Calculated properties

Formula  Symmetry  Functional  Volume [Å³/atom]
cubic antiperovskite Na3TeH  -  DFT-r2SCAN  21.0
tetragonal Sc3RhZn2  P4/mmm, no. 123  HISS+SOC  17.9